DFT results

DFT-r2SCAN run on monoclinic Zr₅O₂N₅ (C2/m) finished: K0 = 239 GPa